Simulation summary

Task: estimate the PBEsol result for Pt substituting for Ir (site 1 of 2) in Hf2Ir2CoNiAl2 (P-4m2) (1 in 8) (remark: doubtful).
Answer: total spin magnetic moment of the cell 4.519 Bohr magnetons

Task: estimate the r2SCAN result for Mn_Sn in orthorhombic Sr3Sn2O7 (Cmcm) (1 out of 8).
Answer: total spin magnetic moment of the cell 3 Bohr magnetons and maximum atom-resolved spin moment 2.657 Bohr magnetons